Calculated properties

With PET-OMat-S (machine-learned potential), we obtain for CaMg6La (P-6m2) a shear modulus (Hill average) of 14.40 GPa, a Young's modulus (Hill average) of 37.58 GPa, an elastic constant C11 of 49.61 GPa, an elastic constant C12 of 28.96 GPa, an elastic constant C13 of 15.99 GPa and an elastic constant C33 of 67.84 GPa.
Calculations on BaRhIrAl2 (I-4m2) (at the lattice parameters of BaRhIrSn2) with GGA-PBEsol yield a density of states within about 0.2 eV of the Fermi level of 0.401 states/eV per atom, a Drude plasma energy (mean over directions) of 2.790 eV, a Drude plasma energy (in the basal plane) of 3.013 eV, a resistivity times mean free path, ρλ (mean over directions) of 30.16 10⁻¹⁶ Ω m² and a resistivity times mean free path, ρλ (in the basal plane) of 28.50 10⁻¹⁶ Ω m².
With GGA-PBEsol, we obtain for Ba4CuZn (P4/mmm) a lowest optical phonon at the zone centre (negative if imaginary) of 24.05 cm⁻¹.
With PBEsol+SOC, we obtain for La6IrO12 (R-3) a net magnetic moment of 0.1 μB/atom.